DFT results

Ru2AuAl3 intermetallic (Cmmm, no. 65); r2SCAN+SOC; D(E) averaged from about 0.2 eV below to about 0.2 eV above EF 0.179 states/eV per atom
Ti3In intermetallic (Pm-3n, no. 223); MACE-MPA-0 (machine-learned potential); average volume per atom 18.2 Å³ per atom
Cu2ZnSiSeSTe2 (Cm, no. 8); LDA; average volume per atom 21.8 Å³ per atom
Mg3VO4 (magnesium vanadium oxide) (P2/c, no. 13), -3.6% biaxial strain in the (100) plane, other dimensions held; r2SCAN0; computed energy gap 5.29 eV
CsKAuBi (Ama2); r²SCAN; crystal density 5.912 g/cm3; average nearest-neighbor distance 3.158 Å; lattice constant a 7.227 Å; b lattice parameter 7.894 Å; lattice parameter c 11.38 Å; mean nearest-neighbour (NN) distance of cesium for a coordination number of 2 3.692 Å
Ga2TeS (P-3m1, no. 164), +4.5% shear strain between [1-100] and [0001]; HSE06+D3; lowest optical phonon frequency at Γ (imaginary shown as negative) 14.70 cm-1
chalcopyrite zinc tin phosphide, +0.8% uniaxial strain along [001]; PET-OMat-S (machine-learned potential); average volume per atom 23.3 Å³ per atom
α-magnesium antimonide; HSE; computed energy gap 0.56 eV; vs measured: band gap = 0.82 eV (α, 298 K)
ScRu2GeP (I4mm, no. 107); r²SCAN; D(E) averaged from about 0.2 eV below to about 0.2 eV above EF 0.333 states/eV per atom
Fe2BiSbO8 (Immm, no. 71), +2.4% uniaxial strain along [100], other dimensions held; SevenNet-0 (machine-learned potential); lowest optical phonon frequency at Γ (imaginary shown as negative) 72.41 cm-1
K2SnNbO6 (potassium tin niobium oxide) (Fm-3m, no. 225); GGA-PBEsol; isotropic Poisson ratio (VRH) 0.262; longitudinal sound velocity vl (polycrystalline) 7.523 km/s; transverse elastic wave velocity in the polycrystal 4.274 km/s; Debye temperature ΘD from the average sound velocity 598.7 K
CsAgI2 (cesium silver iodide) (P4/nmm, no. 129); PET-MAD-S 1.6 (machine-learned potential); elastic stiffness coefficient c44 2.26 GPa; isotropic Poisson ratio (VRH) 0.340
MgCd2HgTe4 (magnesium cadmium mercury telluride) (P3m1, no. 156); r2SCAN-L; average volume per atom 35.2 Å³ per atom
Sc2Pd2ZnAu (Amm2); r²SCAN; D(E) averaged from about 0.2 eV below to about 0.2 eV above EF 0.439 states/eV per atom
MgZnSi2Sb3P (P1, no. 1); PET-MAD-S 1.6+D3(BJ) (machine-learned potential) (remark: without LO-TO splitting); top zone-centre optical mode 434 cm-1
ScHfIr2 intermetallic (C2/m, no. 12); HISS; D(E) averaged from about 0.4 eV below to about 0.4 eV above EF 0.237 states/eV per atom